Calculations on CdIn$_4$P$_4$Se(11$\bar{2}$0) in R3m (thickness t = 8.4 Å) with r²SCAN yield an electron affinity χ of 4.0 eV.

With HISS, we obtain for a two-dimensional structure of ordered NiSe$_{0.5}$S$_{1.5}$ an electron affinity χ of 5.1 eV.

With r2SCAN+rVV10, we obtain for the neutral Mn vacancy (VMn) in a sheet of MnTeMoO$_6$ (cell size N$_{atoms}$ = 36) (remark: doubtful) an electron affinity χ of 6.0 eV.

Calculations on Pb$_2$SnS$_3$(110) in Pmmn (thickness t = 11.7 Å) with HSE06 yield an electron affinity χ of 3.2 eV.

With r²SCAN, we obtain for YHOSe(010) in P2$_1$/m (thickness t = 17.8 Å) an electron affinity χ of 2.2 eV.

With r2SCAN+rVV10, we obtain for a two-dimensional structure of GeTiSe$_3$ in R$\bar{3}$ (2-layer slab) an electron affinity χ of 5.1 eV.

With r2SCAN+rVV10, we obtain for a sheet of W3MoS4Te4 in Cm (1 layer) an electron affinity χ of 3.8 eV.

With HSE06, we obtain for R-niobium(V) oxide(010) (thickness t = 7.6 Å) an electron affinity χ of 3.5 eV. When Nb2O5 (phase not stated) is measured, the electron affinity is 4.33 eV.

Calculations on a two-dimensional structure of VCdI$_4$ in C2/m (1-layer) with HSE12s yield an electron affinity χ of 3.9 eV.

With rVV10, we obtain for a two-dimensional structure of Mn$_2$GeBr$_6$ in C2/m (2-layer slab) an electron affinity χ of 4.6 eV.

Calculations on ordered In$_{0.5}$Ga$_{0.5}$N(100) in Pmc2$_1$ (thickness t = 8.3 Å) with LDA yield an electron affinity χ of 4.9 eV.

Calculations on Cs$_2$LiCrBr$_6$(10$\bar{1}$0) in P$\bar{3}$m1 (thickness t = 12.9 Å) with HSE06 yield an electron affinity χ of 3.4 eV.

With r²SCAN, we obtain for the (010) facet of suredaite (PbSnS$_3$) (thickness t = 3.9 Å) an electron affinity χ of 3.5 eV.

Calculations on the (11-20) surface of 2H-BaNiO3 in P63/mmc (5.6 Å film) with r²SCAN yield an electron affinity χ of 3.2 eV.

With PBEsol, we obtain for Sr$_2$AsI(11$\bar{2}$0) in R$\bar{3}$m (thickness t = 13.7 Å) an electron affinity χ of 2.4 eV.

With HISS, we obtain for the (100) surface of ScSeS in P-1 (11.2 Å film) (remark: doubtful: the k-mesh, or the interpolation on it, may be too coarse) an electron affinity χ of 3.6 eV.